Relaxed structures from a DFT study of CH4 adsorbed on Si-terminated C54-TiSi2(111) precovered with 10.3 CH3 per nm²

They can include metastable forms and reference structures, such as a clean host or a free molecule. Learned potentials proposed many of the starting structures, and made any amorphous part.

A slab (C15H46Si48Ti24), relaxed in rev-vdW-DF2 with the first 30 atoms held:
133
Lattice="11.8869 0 0 -3.2621 11.4608 0 0 0 27.5" pbc="T T F"
Si 0.07 2.651 6
Si 6.014 2.651 6
Si 2.945 6.471 6
Si 8.889 6.471 6
Si -0.123 10.292 6
Si 5.82 10.292 6
Si 3.042 1.896 6.934
Si 8.986 1.896 6.934
Si -0.026 5.716 6.934
Si 5.917 5.716 6.934
Si 2.849 9.536 6.934
Si 8.792 9.536 6.934
Ti 5.072 0.384 7.256
Ti 11.016 0.384 7.256
Ti 2.004 4.204 7.256
Ti 7.947 4.204 7.256
Ti -1.065 8.024 7.256
Ti 4.879 8.024 7.256
Ti -0.968 3.448 8.19
Ti 4.975 3.448 8.19
Ti 1.907 7.269 8.19
Ti 7.85 7.269 8.19
Ti -1.162 11.089 8.19
Ti 4.782 11.089 8.19
Si 1.062 1.936 8.512
Si 7.005 1.936 8.512
Si 3.937 5.757 8.512
Si 9.88 5.757 8.512
Si 0.868 9.577 8.512
Si 6.812 9.577 8.512
Si 6.933 5.008 9.429
Si 3.817 8.86 9.407
Si 3.967 1.21 9.466
Si 9.927 1.223 9.472
Si 0.903 5.045 9.489
Si -2.125 8.782 9.461
Si 5.764 7.239 9.625
Si 2.886 3.461 9.697
Si 2.694 11.094 9.707
Si 8.672 11.066 9.703
Si 8.912 3.472 9.797
Si -0.071 7.265 9.829
Si -0.037 2.635 10.522
Si 5.992 2.725 10.546
Si 5.683 10.353 10.497
Si 2.86 6.475 10.568
Si -0.249 10.295 10.705
Si 8.758 6.465 10.751
Ti 4.911 4.97 10.912
Ti 7.634 8.783 10.992
Ti 1.857 8.878 11.019
Ti 2.04 1.194 11.196
Ti 7.977 1.173 11.206
Ti -1.032 4.875 11.37
Ti 4.772 8.066 11.776
Ti 4.894 0.423 11.933
Ti 10.903 0.371 11.875
Ti 1.906 4.374 11.873
Ti -1.263 7.899 11.925
Ti 7.811 4.203 11.978
Si 3.935 2.854 12.143
Si 6.661 6.47 12.144
Si -2.341 10.216 12.156
Si 3.624 10.314 12.41
Si 2.485 7.035 12.782
Si 9.602 2.418 12.92
Si 0.179 2.644 12.964
Si 6.027 10.057 12.961
Si 6.252 2.42 13.051
H 2.115 0.934 13.225
C 3.172 0.549 13.319
Si 0.677 8.525 13.308
Si 0.347 6 13.363
Si 9.671 5.663 13.554
H -0.2 10.942 13.572
H 8.258 7.868 13.686
C 3.429 3.78 13.798
H 4.876 7.572 13.821
H -1.908 8.34 13.752
H 2.504 4.418 13.852
C 6.794 5.641 13.907
C -2.925 10.763 13.931
H 11.408 0.075 13.967
H 7.268 4.622 13.996
C 9.247 7.507 13.994
H 4.246 4.443 14.1
C 3.833 7.272 14.12
H 3.505 1.08 14.228
H 5.756 5.458 14.21
C 3.031 10.836 14.185
H 2.074 11.392 14.223
H 8.557 9.895 14.46
H -2.098 11.183 14.516
H 3.288 3.031 14.588
H 7.036 0.002 14.689
H 8.59 1.084 14.688
H 3.977 6.344 14.69
H 7.265 6.268 14.675
C 9.273 1.939 14.774
H 3.483 8.049 14.814
H 2.866 9.931 14.782
C 0.555 2.503 14.87
C 6.091 9.798 14.893
C 6.003 2.488 14.985
H 1.496 2.987 15.143
H 9.299 7.548 15.094
H 6.67 8.884 15.104
H 0.615 1.454 15.186
C 0.597 9.016 15.171
H 10.171 1.577 15.291
H 5.093 1.945 15.28
H 5.91 3.524 15.342
C 0.688 5.819 15.265
H 5.08 9.648 15.295
H 0.619 10.105 15.308
H 8.797 2.698 15.401
C 9.672 5.052 15.385
H 1.758 6.013 15.441
H 6.556 10.635 15.431
H 6.848 2.03 15.509
H -0.243 2.972 15.454
H 10.268 4.156 15.56
H -0.359 8.652 15.578
H 0.461 4.827 15.66
H 8.638 4.83 15.69
H 1.406 8.581 15.775
H 0.126 6.552 15.855
H 10.04 5.845 16.048
H -2.451 9.718 16.908
H 8.138 8.546 17.292
C 9.092 8.967 17.631
H -2.047 8.169 17.717
H 8.953 9.44 18.61

A slab (C15H46Si48Ti24), relaxed in rev-vdW-DF2 with the first 30 atoms held:
133
Lattice="11.8869 0 0 -3.2621 11.4608 0 0 0 27.5" pbc="T T F"
Si 0.07 2.651 6
Si 6.014 2.651 6
Si 2.945 6.471 6
Si 8.889 6.471 6
Si -0.123 10.292 6
Si 5.82 10.292 6
Si 3.042 1.896 6.934
Si 8.986 1.896 6.934
Si -0.026 5.716 6.934
Si 5.917 5.716 6.934
Si 2.849 9.536 6.934
Si 8.792 9.536 6.934
Ti 5.072 0.384 7.256
Ti 11.016 0.384 7.256
Ti 2.004 4.204 7.256
Ti 7.947 4.204 7.256
Ti -1.065 8.024 7.256
Ti 4.879 8.024 7.256
Ti -0.968 3.448 8.19
Ti 4.975 3.448 8.19
Ti 1.907 7.269 8.19
Ti 7.85 7.269 8.19
Ti -1.162 11.089 8.19
Ti 4.782 11.089 8.19
Si 1.062 1.936 8.512
Si 7.005 1.936 8.512
Si 3.937 5.757 8.512
Si 9.88 5.757 8.512
Si 0.868 9.577 8.512
Si 6.812 9.577 8.512
Si 0.902 5.029 9.44
Si 6.861 4.991 9.449
Si 3.811 8.844 9.42
Si -2.125 8.853 9.432
Si 4.037 1.172 9.493
Si 9.965 1.241 9.457
Si 8.675 11.085 9.647
Si 2.917 3.399 9.698
Si 8.858 3.434 9.71
Si -0.169 7.3 9.738
Si 5.78 7.25 9.69
Si 2.755 11.058 9.734
Si 2.83 6.468 10.5
Si 5.713 10.356 10.491
Si -0.045 2.718 10.611
Si 8.788 6.548 10.562
Si 5.874 2.662 10.7
Si -0.165 10.297 10.819
Ti 1.967 1.16 11.032
Ti 7.712 8.835 11.006
Ti -1.127 5.003 11.084
Ti 4.837 4.981 11.083
Ti 7.992 1.165 11.152
Ti 1.899 8.733 11.162
Ti 10.943 0.468 11.774
Ti 1.85 4.223 11.825
Ti 5.046 0.428 11.921
Ti 7.814 4.179 11.862
Ti 4.852 8.036 11.907
Ti -1.301 7.952 11.975
Si -2.262 10.324 12.12
Si 3.819 10.365 12.187
Si 6.875 6.558 12.255
Si 0.79 6.538 12.355
Si 3.767 2.598 12.541
Si 9.702 2.489 12.804
Si 3.216 6.242 12.945
Si 6.116 10.22 12.969
Si 9.202 5.982 13.095
Si 0.596 1.97 13.255
Si 6.684 1.986 13.326
Si 1.895 9.67 13.532
H 5.489 4.292 13.673
H 1.38 4.52 13.74
H -0.373 4.313 13.782
H 7.254 4.569 13.759
H -2.289 8.325 13.768
C -2.061 9.432 13.847
H -0.252 11.084 13.768
H 4.42 0.67 13.872
C 0.565 3.774 13.945
C 6.44 3.808 13.933
C 6.232 7.175 14.004
H 5.307 7.804 14.04
C 0.779 11.1 14.12
C 0.261 6.971 14.196
H -0.551 7.694 14.338
H 8.939 9.768 14.396
C 3.568 2.752 14.498
H 7.015 7.769 14.489
H -1.181 9.583 14.482
H 6.004 6.299 14.624
C 9.636 2.689 14.737
H -0.033 6.068 14.745
H 1.139 7.408 14.682
H 3.028 1.864 14.841
H 2.99 3.623 14.811
C 0.761 1.042 14.95
C 3.351 6.046 14.879
C 6.331 10.256 14.895
H 7.485 0.249 15
H 1.572 0.307 14.977
H 4.52 2.777 15.043
H 0.703 3.635 15.029
H 6.484 3.728 15.033
C 9.158 5.996 15.042
H 11.712 0.488 15.118
C 6.939 1.195 15.057
H 8.788 3.298 15.069
H 4.139 5.309 15.08
H 3.715 8.814 15.098
H 9.536 1.693 15.186
H 10.54 3.138 15.158
C 2.754 9.324 15.21
H 7.252 9.744 15.207
H 0.795 11.129 15.221
H 2.416 5.666 15.316
H 6.391 11.29 15.256
H 8.208 5.593 15.425
H 3.619 6.969 15.399
H 9.277 7.014 15.444
H 5.491 9.766 15.406
H 5.938 0.986 15.467
H 9.967 5.379 15.456
H 2.923 10.269 15.741
H 0.893 1.732 15.797
H 7.444 1.859 15.769
H 2.105 8.705 15.851
H 7.964 0.338 17.845
H 4.719 10.026 18.081
H 6.254 10.947 18.106
C 5.191 10.972 18.374
H 5.087 11.115 19.456

A slab (C15H46Si48Ti24), relaxed in rev-vdW-DF2 with the first 30 atoms held:
133
Lattice="11.8869 0 0 -3.2621 11.4608 0 0 0 27.5" pbc="T T F"
Si 0.07 2.651 6
Si 6.014 2.651 6
Si 2.945 6.471 6
Si 8.889 6.471 6
Si -0.123 10.292 6
Si 5.82 10.292 6
Si 3.042 1.896 6.934
Si 8.986 1.896 6.934
Si -0.026 5.716 6.934
Si 5.917 5.716 6.934
Si 2.849 9.536 6.934
Si 8.792 9.536 6.934
Ti 5.072 0.384 7.256
Ti 11.016 0.384 7.256
Ti 2.004 4.204 7.256
Ti 7.947 4.204 7.256
Ti -1.065 8.024 7.256
Ti 4.879 8.024 7.256
Ti -0.968 3.448 8.19
Ti 4.975 3.448 8.19
Ti 1.907 7.269 8.19
Ti 7.85 7.269 8.19
Ti -1.162 11.089 8.19
Ti 4.782 11.089 8.19
Si 1.062 1.936 8.512
Si 7.005 1.936 8.512
Si 3.937 5.757 8.512
Si 9.88 5.757 8.512
Si 0.868 9.577 8.512
Si 6.812 9.577 8.512
Si 4.027 1.221 9.407
Si 3.768 8.823 9.435
Si -2.173 8.864 9.443
Si 9.937 1.237 9.481
Si 0.964 5.034 9.472
Si 6.928 5 9.468
Si 2.918 3.418 9.669
Si 5.785 7.233 9.654
Si -0.168 7.25 9.7
Si 2.701 11.066 9.674
Si 8.63 11.127 9.722
Si 8.957 3.463 9.835
Si 6.033 2.752 10.539
Si -0.225 10.329 10.468
Si 5.66 10.3 10.516
Si 2.842 6.499 10.7
Si -0.033 2.639 10.769
Si 8.792 6.559 10.794
Ti 7.672 8.838 11.044
Ti 2.098 1.149 11.082
Ti 7.858 1.075 11.053
Ti 4.852 4.914 11.052
Ti -1.035 5.081 11.133
Ti 1.712 8.795 11.093
Ti 1.977 4.276 11.831
Ti 4.787 8.016 11.787
Ti -1.191 8.171 11.829
Ti 5.045 0.377 11.865
Ti 10.694 0.394 11.904
Si 3.994 2.665 12.06
Ti 8.047 4.178 12.059
Si 6.74 6.418 12.181
Si -2.37 10.478 12.241
Si 3.682 10.236 12.302
Si 0.793 6.495 12.692
Si 10.687 3.143 12.855
Si -0.002 10.259 12.943
H 1.728 1.539 13.044
Si 6.302 2.446 13.046
Si 6.083 9.895 13.039
C 2.398 2.429 13.22
Si 8.858 1.814 13.303
Si 10.002 5.966 13.387
H 3.416 7.967 13.405
H 1.724 3.263 13.549
Si 3.273 5.452 13.616
H -1.982 8.706 13.588
H 5.025 7.253 13.931
H 8.389 7.903 13.9
H 11.19 0.336 13.961
C 7.007 5.653 13.964
C 3.922 7.187 14.032
C 9.472 7.747 13.971
C 2.97 10.744 14.034
C -3.029 11.166 13.964
H 7.576 4.682 14.068
H 2.108 11.453 14.053
H 2.928 2.174 14.152
H 6 5.379 14.309
H 0.999 0.319 14.453
H 2.623 9.834 14.543
H 0.381 2.204 14.617
C -0.259 3.088 14.554
C 0.803 7.061 14.579
H 8.609 10.325 14.626
H 3.754 11.217 14.631
H 0.355 3.982 14.729
H 7.457 6.327 14.703
H 1.647 7.744 14.742
H -0.095 7.627 14.853
C -0.096 10.455 14.885
C 5.966 2.514 14.955
H -2.118 7.78 15.03
C 6.127 9.571 14.955
H 4.901 2.743 15.087
H 3.713 7.492 15.068
H 3.205 0.052 15.193
C 8.891 1.502 15.207
C 9.893 5.319 15.219
H 6.654 8.623 15.153
H 9.496 4.302 15.281
H 0.901 6.22 15.282
H 5.104 9.464 15.342
H -1.019 10.012 15.286
H 10.914 3.009 15.378
C 3.356 4.757 15.408
H 0.752 9.941 15.352
H 8.175 0.745 15.548
H 9.89 1.147 15.496
H 6.161 1.556 15.452
H 6.545 3.293 15.472
H 6.628 10.364 15.526
H 2.988 3.735 15.563
H -1.027 5.348 15.737
H 8.684 2.423 15.77
H 4.377 4.824 15.817
H 9.207 5.975 15.77
H 2.733 5.431 16.021
H 2.941 9.849 17.136
H 2.094 8.272 17.228
H 3.864 8.36 17.51
C 2.907 8.878 17.647
H 2.729 9.036 18.717

A slab (C15H46Si48Ti24), relaxed in rev-vdW-DF2 with the first 30 atoms held:
133
Lattice="11.8869 0 0 -3.2621 11.4608 0 0 0 27.5" pbc="T T F"
Si 0.07 2.651 6
Si 6.014 2.651 6
Si 2.945 6.471 6
Si 8.889 6.471 6
Si -0.123 10.292 6
Si 5.82 10.292 6
Si 3.042 1.896 6.934
Si 8.986 1.896 6.934
Si -0.026 5.716 6.934
Si 5.917 5.716 6.934
Si 2.849 9.536 6.934
Si 8.792 9.536 6.934
Ti 5.072 0.384 7.256
Ti 11.016 0.384 7.256
Ti 2.004 4.204 7.256
Ti 7.947 4.204 7.256
Ti -1.065 8.024 7.256
Ti 4.879 8.024 7.256
Ti -0.968 3.448 8.19
Ti 4.975 3.448 8.19
Ti 1.907 7.269 8.19
Ti 7.85 7.269 8.19
Ti -1.162 11.089 8.19
Ti 4.782 11.089 8.19
Si 1.062 1.936 8.512
Si 7.005 1.936 8.512
Si 3.937 5.757 8.512
Si 9.88 5.757 8.512
Si 0.868 9.577 8.512
Si 6.812 9.577 8.512
Si 4.027 1.221 9.407
Si 3.768 8.822 9.436
Si -2.173 8.864 9.443
Si 9.937 1.237 9.481
Si 0.964 5.034 9.472
Si 6.927 5 9.468
Si 2.918 3.418 9.669
Si 5.785 7.234 9.654
Si -0.168 7.25 9.7
Si 2.701 11.066 9.674
Si 8.63 11.127 9.723
Si 8.957 3.463 9.835
Si 6.033 2.752 10.539
Si -0.225 10.329 10.468
Si 5.66 10.3 10.516
Si 2.842 6.499 10.7
Si -0.033 2.639 10.769
Si 8.792 6.559 10.794
Ti 7.672 8.838 11.044
Ti 2.098 1.149 11.082
Ti 7.858 1.075 11.054
Ti 4.852 4.914 11.052
Ti -1.035 5.081 11.133
Ti 1.712 8.795 11.093
Ti 1.977 4.277 11.831
Ti 4.787 8.016 11.787
Ti -1.191 8.172 11.828
Ti 5.044 0.377 11.865
Ti 10.693 0.394 11.904
Si 3.994 2.665 12.061
Ti 8.047 4.178 12.06
Si 6.74 6.418 12.182
Si -2.37 10.478 12.241
Si 3.681 10.236 12.302
Si 0.792 6.495 12.693
Si 10.687 3.143 12.855
Si -0.003 10.26 12.942
H 1.728 1.539 13.044
Si 6.301 2.447 13.046
Si 6.082 9.896 13.039
C 2.398 2.429 13.22
Si 8.858 1.814 13.303
Si 10.003 5.967 13.388
H 3.415 7.967 13.406
H 1.724 3.263 13.549
Si 3.273 5.452 13.616
H -1.982 8.707 13.588
H 5.025 7.253 13.93
H 8.389 7.903 13.902
H 11.19 0.336 13.961
C 7.007 5.654 13.965
C 3.921 7.187 14.032
C 9.473 7.748 13.971
C 2.97 10.744 14.034
C -3.029 11.166 13.964
H 7.576 4.682 14.068
H 2.107 11.454 14.052
H 2.927 2.174 14.152
H 6 5.38 14.31
H 0.998 0.319 14.453
H 2.623 9.835 14.543
H 0.381 2.204 14.617
C -0.259 3.088 14.554
C 0.803 7.061 14.58
H 8.608 10.325 14.626
H 3.754 11.218 14.63
H 0.355 3.982 14.729
H 7.458 6.327 14.704
H 1.647 7.744 14.743
H -0.095 7.627 14.855
C -0.097 10.456 14.884
C 5.965 2.513 14.956
H -2.117 7.78 15.031
C 6.125 9.572 14.955
H 4.899 2.738 15.088
H 3.713 7.492 15.069
H 3.204 0.054 15.192
C 8.891 1.502 15.207
C 9.893 5.319 15.22
H 6.65 8.622 15.153
H 9.496 4.303 15.281
H 0.902 6.22 15.283
H 5.101 9.468 15.342
H -1.019 10.013 15.286
H 10.914 3.01 15.379
C 3.357 4.757 15.408
H 0.752 9.943 15.351
H 8.177 0.744 15.547
H 9.891 1.148 15.496
H 6.164 1.556 15.452
H 6.542 3.294 15.472
H 6.628 10.364 15.526
H 2.988 3.734 15.563
H -1.027 5.348 15.738
H 8.683 2.423 15.77
H 4.378 4.823 15.817
H 9.207 5.976 15.77
H 2.734 5.43 16.022
H 2.097 8.313 17.208
H 2.873 9.929 17.164
H 3.862 8.472 17.493
C 2.883 8.943 17.645
H 2.699 9.06 18.719

A slab (C15H46Si48Ti24), relaxed in rev-vdW-DF2 with the first 30 atoms held:
133
Lattice="11.8869 0 0 -3.2621 11.4608 0 0 0 27.5" pbc="T T F"
Si 0.07 2.651 6
Si 6.014 2.651 6
Si 2.945 6.471 6
Si 8.889 6.471 6
Si -0.123 10.292 6
Si 5.82 10.292 6
Si 3.042 1.896 6.934
Si 8.986 1.896 6.934
Si -0.026 5.716 6.934
Si 5.917 5.716 6.934
Si 2.849 9.536 6.934
Si 8.792 9.536 6.934
Ti 5.072 0.384 7.256
Ti 11.016 0.384 7.256
Ti 2.004 4.204 7.256
Ti 7.947 4.204 7.256
Ti -1.065 8.024 7.256
Ti 4.879 8.024 7.256
Ti -0.968 3.448 8.19
Ti 4.975 3.448 8.19
Ti 1.907 7.269 8.19
Ti 7.85 7.269 8.19
Ti -1.162 11.089 8.19
Ti 4.782 11.089 8.19
Si 1.062 1.936 8.512
Si 7.005 1.936 8.512
Si 3.937 5.757 8.512
Si 9.88 5.757 8.512
Si 0.868 9.577 8.512
Si 6.812 9.577 8.512
Si 0.902 5.029 9.44
Si 6.861 4.991 9.449
Si 3.811 8.844 9.42
Si -2.125 8.853 9.432
Si 4.037 1.172 9.493
Si 9.964 1.241 9.457
Si 8.675 11.085 9.647
Si 2.918 3.399 9.698
Si 8.858 3.434 9.71
Si -0.169 7.3 9.738
Si 5.78 7.25 9.69
Si 2.755 11.058 9.734
Si 2.83 6.468 10.5
Si 5.713 10.355 10.492
Si -0.044 2.718 10.611
Si 8.788 6.549 10.562
Si 5.874 2.662 10.701
Si -0.165 10.298 10.819
Ti 1.967 1.16 11.032
Ti 7.712 8.835 11.006
Ti -1.127 5.003 11.084
Ti 4.837 4.981 11.083
Ti 7.992 1.164 11.153
Ti 1.899 8.733 11.161
Ti 10.942 0.468 11.774
Ti 1.85 4.223 11.825
Ti 5.046 0.428 11.921
Ti 7.814 4.179 11.863
Ti 4.852 8.036 11.907
Ti -1.301 7.952 11.975
Si -2.262 10.324 12.12
Si 3.818 10.364 12.187
Si 6.875 6.558 12.255
Si 0.79 6.537 12.355
Si 3.767 2.598 12.541
Si 9.702 2.489 12.804
Si 3.217 6.241 12.945
Si 6.115 10.221 12.97
Si 9.202 5.982 13.095
Si 0.596 1.97 13.255
Si 6.684 1.985 13.327
Si 1.892 9.669 13.53
H 5.491 4.291 13.676
H 1.38 4.52 13.74
H -0.374 4.313 13.781
H 7.255 4.568 13.76
H -2.289 8.325 13.768
C -2.061 9.432 13.846
H -0.253 11.088 13.766
H 4.421 0.669 13.873
C 0.564 3.774 13.944
C 6.441 3.807 13.935
C 6.233 7.176 14.004
H 5.307 7.804 14.04
C 0.778 11.101 14.119
C 0.261 6.971 14.195
H -0.55 7.695 14.338
H 8.939 9.768 14.395
C 3.568 2.752 14.499
H 7.015 7.77 14.488
H -1.182 9.584 14.483
H 6.005 6.3 14.625
C 9.636 2.689 14.737
H -0.035 6.068 14.743
H 1.138 7.406 14.682
H 3.029 1.863 14.841
H 2.989 3.623 14.811
C 0.76 1.042 14.949
C 3.352 6.046 14.879
C 6.329 10.255 14.896
H 7.48 0.244 14.997
H 1.572 0.308 14.977
H 4.52 2.779 15.043
H 0.703 3.634 15.028
H 6.486 3.726 15.035
C 9.158 5.996 15.042
H 11.712 0.486 15.116
C 6.939 1.192 15.057
H 8.788 3.296 15.069
H 4.139 5.308 15.08
H 3.712 8.814 15.096
H 9.538 1.693 15.186
H 10.539 3.14 15.158
C 2.75 9.323 15.208
H 7.252 9.745 15.207
H 0.793 11.128 15.22
H 2.417 5.667 15.316
H 6.386 11.289 15.26
H 8.207 5.594 15.425
H 3.62 6.968 15.399
H 9.278 7.014 15.444
H 5.491 9.761 15.406
H 5.937 0.986 15.468
H 9.966 5.379 15.456
H 2.917 10.268 15.739
H 0.89 1.732 15.796
H 7.447 1.852 15.771
H 2.101 8.702 15.849
H 7.843 0.121 17.838
H 4.551 9.808 18.071
H 6.104 10.695 18.147
C 5.034 10.743 18.381
H 4.899 10.885 19.459

A slab (C14H42Si48Ti24), relaxed in rev-vdW-DF2 with the first 30 atoms held:
128
Lattice="11.8869 0 0 -3.2621 11.4608 0 0 0 27.5" pbc="T T F"
Si 0.07 2.651 6
Si 6.014 2.651 6
Si 2.945 6.471 6
Si 8.889 6.471 6
Si -0.123 10.292 6
Si 5.82 10.292 6
Si 3.042 1.896 6.934
Si 8.986 1.896 6.934
Si -0.026 5.716 6.934
Si 5.917 5.716 6.934
Si 2.849 9.536 6.934
Si 8.792 9.536 6.934
Ti 5.072 0.384 7.256
Ti 11.016 0.384 7.256
Ti 2.004 4.204 7.256
Ti 7.947 4.204 7.256
Ti -1.065 8.024 7.256
Ti 4.879 8.024 7.256
Ti -0.968 3.448 8.19
Ti 4.975 3.448 8.19
Ti 1.907 7.269 8.19
Ti 7.85 7.269 8.19
Ti -1.162 11.089 8.19
Ti 4.782 11.089 8.19
Si 1.062 1.936 8.512
Si 7.005 1.936 8.512
Si 3.937 5.757 8.512
Si 9.88 5.757 8.512
Si 0.868 9.577 8.512
Si 6.812 9.577 8.512
Si 4.027 1.221 9.407
Si 3.768 8.822 9.436
Si -2.173 8.864 9.443
Si 9.937 1.237 9.481
Si 0.964 5.034 9.472
Si 6.927 5 9.468
Si 2.918 3.418 9.669
Si 5.785 7.234 9.654
Si -0.168 7.25 9.7
Si 2.701 11.066 9.674
Si 8.63 11.127 9.723
Si 8.957 3.463 9.835
Si 6.033 2.752 10.539
Si -0.225 10.329 10.468
Si 5.66 10.3 10.516
Si 2.842 6.499 10.7
Si -0.033 2.639 10.769
Si 8.792 6.559 10.794
Ti 7.672 8.838 11.044
Ti 2.098 1.149 11.082
Ti 7.858 1.075 11.054
Ti 4.852 4.914 11.052
Ti -1.035 5.081 11.133
Ti 1.712 8.795 11.093
Ti 1.977 4.277 11.831
Ti 4.787 8.016 11.787
Ti -1.191 8.172 11.828
Ti 5.044 0.377 11.865
Ti 10.693 0.394 11.904
Si 3.994 2.665 12.061
Ti 8.047 4.178 12.06
Si 6.74 6.418 12.182
Si -2.37 10.478 12.241
Si 3.681 10.236 12.302
Si 0.792 6.495 12.693
Si 10.687 3.143 12.855
Si -0.003 10.26 12.942
H 1.728 1.539 13.044
Si 6.301 2.447 13.046
Si 6.082 9.896 13.039
C 2.398 2.429 13.22
Si 8.858 1.814 13.303
Si 10.003 5.967 13.388
H 3.415 7.967 13.406
H 1.724 3.263 13.549
Si 3.273 5.452 13.616
H -1.982 8.707 13.588
H 5.025 7.253 13.93
H 8.389 7.903 13.902
H 11.19 0.336 13.961
C 7.007 5.654 13.965
C 3.921 7.187 14.032
C 9.473 7.748 13.971
C 2.97 10.744 14.034
C -3.029 11.166 13.964
H 7.576 4.682 14.068
H 2.107 11.454 14.052
H 2.927 2.174 14.152
H 6 5.38 14.31
H 0.998 0.319 14.453
H 2.623 9.835 14.543
H 0.381 2.204 14.617
C -0.259 3.088 14.554
C 0.803 7.061 14.58
H 8.608 10.325 14.626
H 3.754 11.218 14.63
H 0.355 3.982 14.729
H 7.458 6.327 14.704
H 1.647 7.744 14.743
H -0.095 7.627 14.855
C -0.097 10.456 14.884
C 5.965 2.513 14.956
H -2.117 7.78 15.031
C 6.125 9.572 14.955
H 4.899 2.738 15.088
H 3.713 7.492 15.069
H 3.204 0.054 15.192
C 8.891 1.502 15.207
C 9.893 5.319 15.22
H 6.65 8.622 15.153
H 9.496 4.303 15.281
H 0.902 6.22 15.283
H 5.101 9.468 15.342
H -1.019 10.013 15.286
H 10.914 3.01 15.379
C 3.357 4.757 15.408
H 0.752 9.943 15.351
H 8.177 0.744 15.547
H 9.891 1.148 15.496
H 6.164 1.556 15.452
H 6.542 3.294 15.472
H 6.628 10.364 15.526
H 2.988 3.734 15.563
H -1.027 5.348 15.738
H 8.683 2.423 15.77
H 4.378 4.823 15.817
H 9.207 5.976 15.77
H 2.734 5.43 16.022
